* Cs$_3$CuZn$_2$F$_9$ [C2/m, No. 12]: r2SCAN+U average volume of cesium atoms by Bader partitioning 28.7 Å^3, average volume of copper atoms by Bader partitioning 9.4 Å^3, average volume of zinc atoms by Bader partitioning 9.7 Å^3, average volume of fluorine atoms by Bader partitioning 13.5 Å^3
* C10H18Cl3EuN2O5 [P-1]: r2SCAN+rVV10 average volume of nitrogen atoms by Bader partitioning 13.5 Å^3, average volume of hydrogen atoms by Bader partitioning 3.9 Å^3, average volume of europium atoms by Bader partitioning 15.3 Å^3, average volume of carbon atoms by Bader partitioning 10.4 Å^3, average volume of oxygen atoms by Bader partitioning 17.4 Å^3, average volume of chlorine atoms by Bader partitioning 33.1 Å^3
* CuAl [P6/mmm, No. 191]: r2SCAN average volume of copper atoms by Bader partitioning 19.1 Å^3, average volume of aluminum atoms by Bader partitioning 10.7 Å^3
* Y$_4$Mg$_3$Ag$_{10}$ [Cmce, No. 64]: r2SCAN average volume of yttrium atoms by Bader partitioning 16.3 Å^3, average volume of magnesium atoms by Bader partitioning 7.1 Å^3, average volume of silver atoms by Bader partitioning 26.4 Å^3
* RbAg2IBr2 [P21/m]: r2SCAN+rVV10 average volume of rubidium atoms by Bader partitioning 29.4 Å^3, average volume of silver atoms by Bader partitioning 20.7 Å^3, average volume of iodine atoms by Bader partitioning 45.6 Å^3, average volume of bromine atoms by Bader partitioning 37.2 Å^3
* ScAl [Pbam, No. 55]: r2SCAN average volume of scandium atoms by Bader partitioning 12.8 Å^3, average volume of aluminum atoms by Bader partitioning 26.0 Å^3
* Sc6CO2N3 [C2/m]: r2SCAN average volume of scandium atoms by Bader partitioning 8.9 Å^3, average volume of carbon atoms by Bader partitioning 16.0 Å^3, average volume of oxygen atoms by Bader partitioning 12.8 Å^3, average volume of nitrogen atoms by Bader partitioning 14.1 Å^3
* PtIrO$_4$ [Cmmm, No. 65]: r2SCAN average volume of platinum atoms by Bader partitioning 12.4 Å^3, average volume of iridium atoms by Bader partitioning 12.1 Å^3, average volume of oxygen atoms by Bader partitioning 10.1 Å^3
* NiPt4Cu4 [I4/mmm]: r2SCAN average volume of nickel atoms by Bader partitioning 10.3 Å^3, average volume of platinum atoms by Bader partitioning 16.5 Å^3, average volume of copper atoms by Bader partitioning 10.7 Å^3
* MgPdGa$_2$ [Cmcm, No. 63]: r2SCAN average volume of magnesium atoms by Bader partitioning 6.5 Å^3, average volume of palladium atoms by Bader partitioning 23.9 Å^3, average volume of gallium atoms by Bader partitioning 18.6 Å^3
* NaMgSbCl6 [P-31c]: r2SCAN+rVV10 average volume of sodium atoms by Bader partitioning 9.5 Å^3, average volume of magnesium atoms by Bader partitioning 5.5 Å^3, average volume of antimony atoms by Bader partitioning 18.5 Å^3, average volume of chlorine atoms by Bader partitioning 32.0 Å^3
* CaSn$_2$S$_5$ [Pmmn, No. 59]: r2SCAN+rVV10 average volume of calcium atoms by Bader partitioning 13.9 Å^3, average volume of tin atoms by Bader partitioning 18.1 Å^3, average volume of sulfur atoms by Bader partitioning 32.0 Å^3
* SrPt$_2$SbAs [P4/nmm, No. 129]: r2SCAN average volume of strontium atoms by Bader partitioning 18.5 Å^3, average volume of platinum atoms by Bader partitioning 24.1 Å^3, average volume of antimony atoms by Bader partitioning 22.8 Å^3, average volume of arsenic atoms by Bader partitioning 19.1 Å^3
* SrCa3Cu [P21/m]: r2SCAN average volume of strontium atoms by Bader partitioning 40.8 Å^3, average volume of calcium atoms by Bader partitioning 33.7 Å^3, average volume of copper atoms by Bader partitioning 40.2 Å^3
* C5H8O5 [C2]: r2SCAN+rVV10 average volume of carbon atoms by Bader partitioning 6.7 Å^3, average volume of hydrogen atoms by Bader partitioning 4.9 Å^3, average volume of oxygen atoms by Bader partitioning 16.3 Å^3
* HfTi$_2$Nb$_3$ [P$\bar{1}$, No. 2]: r2SCAN average volume of hafnium atoms by Bader partitioning 18.9 Å^3, average volume of titanium atoms by Bader partitioning 13.6 Å^3, average volume of niobium atoms by Bader partitioning 21.4 Å^3
* CsCrPuCl6 [C2]: r2SCAN+U average volume of cesium atoms by Bader partitioning 40.0 Å^3, average volume of chromium atoms by Bader partitioning 12.0 Å^3, average volume of plutonium atoms by Bader partitioning 20.8 Å^3, average volume of chlorine atoms by Bader partitioning 34.2 Å^3
* MnAs2Te4 [C2/m]: r2SCAN+rVV10 average volume of manganese atoms by Bader partitioning 13.8 Å^3, average volume of arsenic atoms by Bader partitioning 22.1 Å^3, average volume of tellurium atoms by Bader partitioning 35.1 Å^3
* Zn2Ga5Al2 [Ima2]: r2SCAN average volume of zinc atoms by Bader partitioning 17.0 Å^3, average volume of gallium atoms by Bader partitioning 19.4 Å^3, average volume of aluminum atoms by Bader partitioning 13.3 Å^3
* K3NaU2Se6 [C2/m]: r2SCAN+rVV10 average volume of potassium atoms by Bader partitioning 21.5 Å^3, average volume of sodium atoms by Bader partitioning 9.8 Å^3, average volume of uranium atoms by Bader partitioning 21.1 Å^3, average volume of selenium atoms by Bader partitioning 39.2 Å^3
* LaCo$_{12}$B$_6$ [R$\bar{3}$m, No. 166]: r2SCAN average volume of lanthanum atoms by Bader partitioning 19.1 Å^3, average volume of cobalt atoms by Bader partitioning 10.3 Å^3, average volume of boron atoms by Bader partitioning 7.9 Å^3
* Sr$_2$Co$_2$O$_5$ [Cm, No. 8]: r2SCAN+U average volume of strontium atoms by Bader partitioning 17.0 Å^3, average volume of cobalt atoms by Bader partitioning 9.3 Å^3, average volume of oxygen atoms by Bader partitioning 14.4 Å^3
* VNi$_2$P$_3$ [Pmc2$_1$, No. 26]: r2SCAN average volume of vanadium atoms by Bader partitioning 8.9 Å^3, average volume of nickel atoms by Bader partitioning 10.1 Å^3, average volume of phosphorus atoms by Bader partitioning 14.7 Å^3
* LaSbS [P4/nmm, No. 129]: r2SCAN+rVV10 average volume of lanthanum atoms by Bader partitioning 21.4 Å^3, average volume of antimony atoms by Bader partitioning 29.3 Å^3, average volume of sulfur atoms by Bader partitioning 28.2 Å^3
* ZrTiW4 [F-43m]: r2SCAN average volume of zirconium atoms by Bader partitioning 14.1 Å^3, average volume of titanium atoms by Bader partitioning 11.3 Å^3, average volume of tungsten atoms by Bader partitioning 20.4 Å^3
* ZrCuGaAl [Pmmm, No. 47]: r2SCAN average volume of zirconium atoms by Bader partitioning 14.7 Å^3, average volume of copper atoms by Bader partitioning 16.5 Å^3, average volume of gallium atoms by Bader partitioning 18.8 Å^3, average volume of aluminum atoms by Bader partitioning 14.3 Å^3
* Rb3IrF7 [Cm]: r2SCAN average volume of rubidium atoms by Bader partitioning 26.3 Å^3, average volume of iridium atoms by Bader partitioning 12.2 Å^3, average volume of fluorine atoms by Bader partitioning 15.9 Å^3
* BaRuCl$_6$ [C2/c, No. 15]: r2SCAN+rVV10 average volume of barium atoms by Bader partitioning 25.2 Å^3, average volume of ruthenium atoms by Bader partitioning 12.5 Å^3, average volume of chlorine atoms by Bader partitioning 29.0 Å^3
* SrCaMnTiO$_6$ [Pma2, No. 28]: r2SCAN+U average volume of strontium atoms by Bader partitioning 14.8 Å^3, average volume of calcium atoms by Bader partitioning 11.5 Å^3, average volume of manganese atoms by Bader partitioning 6.6 Å^3, average volume of titanium atoms by Bader partitioning 6.5 Å^3, average volume of oxygen atoms by Bader partitioning 12.0 Å^3
* Ca2LaAg2 [P4/mbm]: r2SCAN average volume of calcium atoms by Bader partitioning 16.8 Å^3, average volume of lanthanum atoms by Bader partitioning 37.3 Å^3, average volume of silver atoms by Bader partitioning 38.1 Å^3
* Mg4Ga3 [P63/m]: r2SCAN average volume of magnesium atoms by Bader partitioning 8.6 Å^3, average volume of gallium atoms by Bader partitioning 33.8 Å^3
* NiIr$_4$In$_5$ [P4/mmm, No. 123]: r2SCAN average volume of nickel atoms by Bader partitioning 13.9 Å^3, average volume of iridium atoms by Bader partitioning 19.8 Å^3, average volume of indium atoms by Bader partitioning 14.3 Å^3